Ru (0001), bare, reaction C8H10N* + H2O → PhNMe2 + OH* at a full inhibitor layer of N,N-dimethylaniline (bound by PhNMe2 → C8H10N* + ½ H2; 1.9 per nm²), 1.57 nm² supercell by r²SCAN+rVV10 (remark: this method missed its lab check on layers' densities and losses; a higher saddle may lie on the way) => E_TS − E_IS, with the adsorbed state as initial state (IS) 0.98 eV, energy of the transition state with respect to the separated reactants 0.51 eV
Cu (111), bare, reaction SiMe2Cl2 → SiC2H6Cl* + Cl* (SiMe2Cl2 = dichlorodimethylsilane), in-plane cell area 0.88 nm², pressure of the gas 10 Pa by transition-state theory on optB88-vdW//r²SCAN+rVV10 (remark: r2SCAN+rVV10 missed its lab check on sticking probabilities; the product can fall back, so it assumes a further step that takes 1 s) => log10 of the net rate per site in s⁻¹ at 150 °C, ignoring competing reactions -5.4, log10 of the net rate per site in s⁻¹ at 250 °C, ignoring competing reactions -5.6, log10 of the net rate per site in s⁻¹ at 350 °C, ignoring competing reactions -6.7, log10 of the net rate per site in s⁻¹ at 450 °C, ignoring competing reactions -7.4
Si(100)-(2×1) with one Si–NH2 and one Si–H per dimer and all Si–NH2 sites along the same edge of the row, MoOCl4 adsorbed, 1.18 nm² supercell by transition-state theory on optB88-vdW//r²SCAN+rVV10 (remark: not checked against measurements; an electron probably moves on adsorption) => E_a(molecular desorption, 250 °C) in the Arrhenius rate law 1.40 eV, lg(k_des/s⁻¹), molecular desorption, T = 150 °C 0.5, lg(k_des/s⁻¹), molecular desorption, T = 250 °C 3.7, lg(k_des/s⁻¹), molecular desorption, T = 350 °C 5.9, lg(k_des/s⁻¹), molecular desorption, T = 450 °C 7.4
amorphous HfO2 surface bearing 6.7 OH groups per nm², reaction O-H* + ZrCl4 → O-ZrCl3* + HCl at a full inhibitor layer of butanethiol (bound by BuSH + OH* → C4H9S* + H2O; 3.3 per nm²), less one molecule per cell,, in-plane cell area 1.19 nm², pressure of the gas 10 Pa by transition-state theory on ωB97M-V//r²SCAN+rVV10 (remark: not checked against measurements; an unconfirmed saddle; one patch of a glass that a learned potential made; the separated products may be too high; with estimated vibrations) => log10 of the net rate per site in s⁻¹ at 150 °C, ignoring competing reactions 0.4, log10 of the net rate per site in s⁻¹ at 250 °C, ignoring competing reactions 2.8, log10 of the net rate per site in s⁻¹ at 350 °C, ignoring competing reactions 3.8
amorphous SiO2 surface bearing 4.1 OH groups per nm², reaction O-H* + MoCl5 → O-MoCl4* + HCl at a full inhibitor layer of (dimethylamino)dimethyl(3,3,3-trifluoropropyl)silane (bound by SiMe2(C2H4CF3)(NMe2) + H* → SiC5H10F3* + C2H7N; 2.1 per nm²), less one molecule per cell,, in-plane cell area 1.45 nm², pressure of the gas 10 Pa by transition-state theory on r²SCAN+rVV10 (remark: not checked against measurements; one patch of a glass that a learned potential made; the slab has a lower form; with estimated vibrations) => Arrhenius activation energy of the reaction from the adsorbed state at 400 °C 0.84 eV, log10 of the prefactor of the reaction from the adsorbed state in s⁻¹ at 400 °C 13.2, log10 of the surface reaction rate constant relative to the adsorbed state, k in s⁻¹, T = 400 °C 6.9, log10 of the reverse rate constant in s⁻¹ at 400 °C 8.3, log10 of the reaction probability at 400 °C -4.3
bare TiN(100), reaction Ru(tmm)(CO)3 → Ru(tmm)(CO)2* + CO* (Ru(tmm)(CO)3 = tricarbonyl(trimethylenemethane)ruthenium) at a full inhibitor layer of 1,2-ethanedithiol (bound by ethanedithiol → C2H5S2* + ½ H2; 3.4 per nm²), less one molecule per cell,, 1.78 nm² cell by r²SCAN+rVV10 (remark: not checked against measurements; other bonds change too; the reference layer relaxed to a lower form) => reaction energy from the separated reactants to the adsorbed products 0.26 eV
Rh (111), bare, reaction Hf(NMe2)4 → C8H23HfN4* + H* (by C-H scission; Hf(NMe2)4 = tetrakis(dimethylamido)hafnium) at a full inhibitor layer of aniline (bound by aniline → C6H6N* + ½ H2; 3.0 per nm²), less one molecule per cell,, in-plane cell area 0.99 nm², pressure of the gas 10 Pa by transition-state theory on optB88-vdW//r²SCAN+rVV10 (remark: not checked against measurements; assumes that the H is carried off; its electronic state is in doubt; r2SCAN+rVV10's magnetism here may be an artefact; with estimated vibrations) => log10 of the net rate per site in s⁻¹ at 150 °C, ignoring competing reactions 4.1, log10 of the net rate per site in s⁻¹ at 250 °C, ignoring competing reactions 3.9, log10 of the net rate per site in s⁻¹ at 350 °C, ignoring competing reactions 2.7
a-MoO3 surface (4.1 OH nm⁻²) representing the native oxide of molybdenum, MoCl5 adsorbed on a full inhibitor layer of (dimethylamino)trimethylsilane (bound by SiMe3(NMe2) + H* → SiC3H9* + C2H7N; 2.7 per nm²), less one molecule per cell,, in-plane cell area 1.46 nm², pressure of the gas 10 Pa by transition-state theory on HSE06-D3(BJ)//r²SCAN+rVV10 (remark: not checked against measurements; one patch of a glass that a learned potential made; with estimated vibrations) => common logarithm of the fraction of sites occupied by the intact molecule at equilibrium at 400 °C, disregarding reactions -4.9